Computed values

HgCu2GeTe2S2 (Fmm2) / DFT-r2SCAN / formation energy per atom: -0.21 eV per atom
CrB-type ZrAl (Cmcm) / DFT-r2SCAN / plasma energy ħω_p: 4.5 eV / ⟨v_F²⟩^(1/2): 0.51 ×10⁶ m/s / N_↑(EF) + N_↓(EF): 0.59 per eV per atom / electron-phonon coupling strength: 0.44 / transport electron-phonon coupling constant: 0.54 / phonon energy ħω where cumulative λtr(ω) reaches λtr/2: 16 meV